Calculations on an unsupported w-ZnO(0001) film (P6_3mc, 6 cation layers) (2×2 in-plane cell, positive termination decorated with F⁻ and negative termination with H⁺, 2 of each per 36 Å²) with r2SCAN+rVV10 (remark: not checked against measurements) yield a surface energy (mean of both faces, relative to the crystal and free HF at 0 K) of 0.5 J/m2 and an energy relative to the bulk wurtzite (P63mc) phase and free HF at 0 K of 85.6 meV per cation. With rev-vdW-DF2, we obtain for HCHO* dissociation to HCO* + H* on Si-terminated IrSi(011) (cell axes ordered b < a < c) (remark: not checked against measurements) a reaction energy (each species adsorbed separately) of 0.12 eV. With r2SCAN+rVV10//rev-vdW-DF2, we obtain for SiICH2CHCH2(ads) → CH2CHCH2(ads) + SiI(ads) on NiSi2(111) with Si termination (remark: not checked against measurements) a reaction energy (each species adsorbed separately) of 0.44 eV. With scalar-relativistic ωB97M-V, we obtain for an isolated pair of neutral V and Re atoms (lowest electronic state found, relative to the separate atoms) (remark: not checked against measurements; lacks spin-orbit coupling, which matters here) an interaction energy (1.6 Å apart) of 1.004 eV and an interaction energy (1.8 Å apart) of -1.093 eV. Calculations on Si-F hydrolysis of Si(OSiH3)3-F (fluorinated SiO2 cluster model, aqueous, HF-assisted) (3 added explicit waters, c(etchant) = 1 mol/L, along the associative path) with ωB97M-V/SMD//B3LYP-D4 (remark: this method missed its lab check) yield a Gibbs energy of the reactant complex relative to the separated reactants (25 °C) of 24.8 kJ/mol, a Gibbs energy of the intermediate relative to the separated reactants (adduct, 25 °C) of 68.2 kJ/mol, a Gibbs energy of the second transition state relative to the separated reactants (Si-F breaks, 25 °C) of 81.2 kJ/mol and a Gibbs energy of the product complex relative to the separated reactants (25 °C) of 46.9 kJ/mol. Calculations on one triplet O2 molecule in hydrogenated amorphous silicon carbide (SiC:H) with 42% H (modelled as Si40C44H60) (at one cell's lowest site, centred 2.92 Å from the nearest atom of the undisturbed glass, closest contact O to H 2.63 Å) with r2SCAN+rVV10 (remark: not checked against measurements; the glass is a bond-switching model; the search can miss sites where the gas takes an electron or reacts) yield a solution energy (from the free gas, negative if bound) of -0.33 eV and a zero-point correction to the solution energy of 0.01 eV. Calculations on the P_Ge defect in cristobalite-like GeSe2 in I-42d, No. 122 with hybrid DFT (HSE06) yield a distance from the P atom to its nearest neighbour, Se (charge +1) of 2.22 Å, a displacement of the P atom from the lattice site (charge +1) of 0.01 Å, a distance from the P atom to its nearest neighbour, Se (charge -1) of 2.31 Å and a displacement of the P atom from the lattice site (charge -1) of 0.48 Å. Calculations on an isolated pair of neutral P and Tl atoms (lowest electronic state found, head-on collision, by centre-of-mass energy) with scalar-relativistic LDA (remark: not checked against measurements) yield a distance of closest approach (at 300 eV) of 0.836 Å, a distance of closest approach (at 1000 eV) of 0.597 Å and a distance of closest approach (at 3000 eV) of 0.4171 Å. With transition-state theory on r2SCAN+rVV10, we obtain for the reaction O-[C3H9Si]* + HfCl4 → O-HfCl3* + [C3H9Si]Cl at a full inhibitor layer of (dimethylamino)trimethylsilane (bound by SiMe3(NMe2) + H* → SiC3H9* + C2H7N; 3.0 per nm²) on hydroxylated monoclinic ZrO2 (-111) surface with a bridging OH density of 4.5 nm⁻² (1.33 nm² surface unit cell, gas-phase pressure of 10 Pa) (remark: not checked against measurements; from a constrained structure, not a true saddle; the top may be a constrained point on the way into the layer; with estimated vibrations) a log10 of the net rate per site in s⁻¹, ignoring competing reactions (150 °C) of -7.1, a log10 of the net rate per site in s⁻¹, ignoring competing reactions (250 °C) of -5.7 and a log10 of the net rate per site in s⁻¹, ignoring competing reactions (350 °C) of -4.8. Calculations on a C atom (bonded to 3 F and C; C-F 1.34 to 1.35 Å, C-C 1.52 Å) of intact adsorbed hexafluoroacetylacetone (enol) on bare Ir(111) surface (coverage = 0.98/nm2) with RPBE ΔSCF on r2SCAN+rVV10 geometries (remark: its lab check passed, but had no case like this) yield a core-level C 1s binding energy (from the Fermi level, calibrated to one measured line) of 291.21 eV. Calculations on the gas-phase dissociative ionization e⁻ + Si(OH)(OMe)2 → Si(OMe)2 + OH⁺ + 2 e⁻ with PBE0-D3(BJ)//ωB97X-D3(BJ) (remark: not checked against measurements) yield a thermochemical threshold energy at 0 K of 16.35 eV. With transition-state theory on rev-vdW-DF2//r2SCAN+rVV10, we obtain for the reaction BuSH → SBu* + H* (by S-H scission, opening one of the surface's Si-Si bonds; BuSH = butanethiol) on Si(100)-(2×1), with one H on each dimer atom (1.18 nm² cell, gas at 10 Pa) (remark: this method missed its lab check on sticking probabilities) a log10 of the net rate per site in s⁻¹, ignoring competing reactions (150 °C) of -11.8, a log10 of the net rate per site in s⁻¹, ignoring competing reactions (250 °C) of -9.6, a log10 of the net rate per site in s⁻¹, ignoring competing reactions (350 °C) of -8.2 and a log10 of the net rate per site in s⁻¹, ignoring competing reactions (450 °C) of -8.0. With LAK + Boltzmann transport with a constant mean free path, we obtain for PdAsS in P2_13, No. 198 (r²SCAN geometry) (remark: the same calculation in r2SCAN missed its lab check; the mean Hall coefficient's sign depends on the scattering that is assumed) an ordinary weak-field Hall coefficient at 295 K (negative if electron-like) of 6.28 ×10⁻¹⁰ m³/C. With DFT (r2SCAN), we obtain for Zn at a Σ = 13 (320)[001] symmetric tilt GB in face-centred cubic Cu (one solute per 0.69 nm² of boundary area) (remark: not checked against measurements) a free-surface segregation energy from a substitutional site in bulk Cu (negative if bound) (solute at its most stable site on either fracture surface) of -0.32 eV. Calculations on the gas-phase ligand exchange ReF6 + Al(CH3)3 → Re(CH3)F5 + Al(CH3)2F with transition-state theory with Eckart tunneling on ωB97M-V//ωB97X-D3(BJ) (remark: not checked against measurements; strong spin-orbit coupling is left out) yield a log10 of the reaction probability per collision (100 °C, high-pressure limit) of -8.9, a log10 of the reaction probability per collision (200 °C, high-pressure limit) of -8.2, a log10 of the reaction probability per collision (300 °C, high-pressure limit) of -7.7 and a log10 of the reaction probability per collision (400 °C, high-pressure limit) of -7.4. Calculations on an N atom (in C9H24HfN3; bonded to 2 C and Hf; accepting an H bond from N) of the adsorbed product of the step N-H* + Hf(NEtMe)4 → N-Hf(NEtMe)3* + HNEtMe on (101) face of alpha-cristobalite (SiO2) bearing 4.9 NH2 groups per square nanometer (coverage = 0.61/nm2) with HSE06 ΔSCF on r2SCAN+rVV10 geometries (remark: its lab check passed, but had no case like this; one of several forms of this termination; the surface is metastable, as it has a lower form; the product may have lower forms) yield a core-level N 1s binding energy (from the vacuum level of the adsorbate-free surface, calibrated to one measured line) of 402.07 eV. Calculations on monoclinic ZrO2 of space group P21/c doped with Y at a 12.5% cation-site fraction and F at a 6.25% anion-site fraction (zero pressure, one Zr28Y4O60F4 SQS) with hybrid DFT (HSE06) (remark: not checked against measurements) yield a computed band gap (counting any defect levels) of 5.5 eV. Calculations on a free pair of neutral oxygen and yttrium atoms (lowest-energy electronic solution found, vs. two non-interacting atoms) with scalar-relativistic r2SCAN (remark: not checked against measurements) yield an interaction energy (1 Å apart) of 38.48 eV, an interaction energy (1.1 Å apart) of 19.94 eV, an interaction energy (1.2 Å apart) of 8.801 eV, an interaction energy (1.3 Å apart) of 1.878 eV, an interaction energy (1.4 Å apart) of -2.478 eV and an interaction energy (1.5 Å apart) of -5.148 eV. Calculations on the Al_Mo defect in molybdenum phosphide (MoP) in P-6m2, No. 187 with RPBE on r2SCAN geometries (remark: not checked against measurements) yield a solution energy (against bulk Al and bulk Mo) of 2.21 eV. With r2SCAN with semicore states, we obtain for an In atom (bonded to 6 O at 2.14 to 2.23 Å) in amorphous In-Ga-Zn oxide (In:Ga:Zn = 3:1:2) (defect-free, quenched sample 7) (remark: such values missed their lab check, which had only other elements; a learned potential made the glass; the sign means little, as η is near 1) a quadrupole coupling C_Q of ¹¹⁵In of 127 MHz. Calculations on a near-interface As vacancy at Al2O3 on cation-terminated In0.5Ga0.5As(001) (7.9 Å in from the Al2O3-covered, cation-terminated bottom (001) surface of In0.5Ga0.5As, interface 2, site coordinated to 2 Ga and 2 In) with hybrid DFT (HSE06) (remark: one site in one model) yield a net spin moment (charge state +1) of 0.00 μB and a shortest distance across the vacancy, In-In (charge state +1) of 3.07 Å. With r2SCAN+rVV10, we obtain for CH3F adsorbed on Ru(0001)-(2×2)-O with 0.25 ML O in hcp hollows (not dissociated, surface concentration 0.99E14 cm-2) a net Bader charge on the adsorbate of 0.01 e and a work function change on adsorption of -0.74 eV. With r2SCAN on r2SCAN+rVV10 geometries, we obtain for a free-standing (100) film of 8 cation layers cut from rock salt (Fm-3m) MgO (2×2 cell, with 1 × (3 O replaced by 2 N) on each face per 35 Å² cell) (remark: not checked against measurements) a surface energy (mean of both faces, relative to the crystal and free NH3 and H2O at 0 K) of 5.3 J/m2, an energy relative to the bulk rock salt (Fm-3m) phase and free NH3 and H2O at 0 K of 722.2 meV per cation, an energy change from the bare film (per 3 O replaced by 2 N, taking up NH3 and giving off H2O, negative if favorable) of 9.154 eV and a magnitude of the difference between its faces' vacuum levels of 0.01 eV. Calculations on the band of the C-C stretch of CH bonded to two C and Hf (mixed with the bend of CH bonded to two C and Hf; the highest in wavenumber of 3 such; one mode per cell) at the reacting site after the step N-H* + Hf(MeCp)2Me(OMe) → N-Hf(MeCp)2(OMe)* + CH4 on β-Si3N4(0001) with NH2 and NH coverages of 6.0 and 6.0 nm⁻² (cell covering 1.5 square nanometres) with r2SCAN+rVV10 (remark: such values missed their lab check in r2SCAN+rVV10; the product may have lower forms) yield a harmonic wavenumber of 1524 cm-1 and a harmonic wavenumber with D in place of H of 1483 cm-1. With harmonic transition-state theory on r2SCAN+rVV10//rev-vdW-DF2, we obtain for the reaction AlCpCl* → Al(Cp)* + Cl* on Al-terminated Al3Ti(110) (remark: the same calculation in rev-vdW-DF2 missed its lab check on barriers) a log10 of the forward rate constant in s⁻¹ (200 °C) of 9.8, a log10 of the forward rate constant in s⁻¹ (300 °C) of 10.3, a log10 of the forward rate constant in s⁻¹ (400 °C) of 10.6 and a log10 of the backward rate constant in s⁻¹ (300 °C, per site at unit coverages) of 11.6. With r2SCAN+rVV10, we obtain for the reaction NH3(g) + CH3* → NH2* + CH4(g) (exchange with a surface group; the molecule's H atom bonds to the surface group's C atom, and the rest of the molecule stays on the surface) at a surface In atom on InN(0001) with co-adsorbed H on surrounding sites (75% H coverage of the top-layer atoms, H bonded to a neighbouring In, lateral cell area 1.30 nm²) (remark: not checked against measurements) an adsorption energy before reaction (negative if bound) of -1.61 eV, a reaction energy (from the separated reactants to the separated products) of -0.88 eV, a reaction energy (from the separated reactants to the adsorbed products, before desorption) of -1.23 eV and a desorption energy of the gaseous product of 0.35 eV. Calculations on the initial uptake of MoCl5 after the inhibitor trimethoxy(phenyl)silane (100 Pa; a layer with a one-molecule gap in each cell wherever it stays) on pristine Mo(110) compared to a-SiO2 with a surface OH density of 4.1 per nm² (under 10 Pa of precursor) with transition-state theory on r2SCAN+rVV10 (no better than guessing on published processes) (remark: this method missed its lab check on sticking probabilities; first steps on ideal surfaces, not a film's selectivity; one patch of a glass that a learned potential made; the slab has a lower form; this approach missed its lab check on selectivity; uptake on Mo(110) may be too high; uptake on SiO2 may be too low) yield a log10 of the uptake rate on Mo(110) over that on SiO2 (250 °C) of 1.0, a log10 of the uptake rate on Mo(110) over that on SiO2 (400 °C) of 1.8 and a log10 of the uptake rate on Mo(110) over that on SiO2 (550 °C) of 2.2. With transition-state theory on HSE06-D3(BJ)//r2SCAN+rVV10, we obtain for the reaction H2S(g) → SH* + H* (dissociative adsorption) at two atoms of one trimer (bare As and bare As) on clean InAs(111)B-2×2 (1.92 nm² cell) (remark: r2SCAN+rVV10 missed its lab check on barriers) a log10 of the rate of crossing the barrier in s⁻¹ (from the gas at 1 Torr, per free site, 400 °C) of -7.9, a log10 of the rate of crossing the barrier in s⁻¹ (from the gas at 1 Torr, per free site, 550 °C) of -5.9, a log10 of the rate of crossing the barrier in s⁻¹ (from the gas at 1 Torr, per free site, 700 °C) of -4.5, a log10 of the rate constant of crossing the barrier in s⁻¹ (from the adsorbed state, 400 °C) of -0.9, a log10 of the rate constant of crossing the barrier in s⁻¹ (from the adsorbed state, 550 °C) of 1.4 and a log10 of the rate constant of crossing the barrier in s⁻¹ (from the adsorbed state, 700 °C) of 2.9. With DFT (PBEsol), we obtain for paired Ru and Al vacancies in Ru-Al compound RuAl in Pm-3m, No. 221 (remark: the same calculation in r2SCAN missed its lab check on diffusion in compounds; its lowest form is 2 × Ru vacancy plus Ru on Al's site; uses lower magnetic states in which it wasn't relaxed) an effective formation energy (stoichiometric crystal at 300 °C) of 3.82 eV. With scalar-relativistic PBE0, we obtain for a free pair of neutral selenium and thallium atoms (for the lowest-energy unrestricted determinant found) (remark: unlike r2SCAN's) a net number of unpaired spins (0.4 Å apart) of 3. With PBE0-D3(BJ)//ωB97X-D3(BJ), we obtain for the gas-phase ion-pair process e⁻ + Al(OAc)3 → Al(OAc)2⁺ + OAc⁻ + e⁻ (remark: not checked against measurements) a thermochemical threshold energy at 0 K of 8.17 eV. With optB88-vdW//rev-vdW-DF2, we obtain for CH3CHCHC* → CH2CHCHC* + H* on the Si-terminated tetragonal WSi2(112) surface (remark: the same calculation in rev-vdW-DF2 missed its lab check) an activation barrier from the adsorbed reactant of 1.14 eV.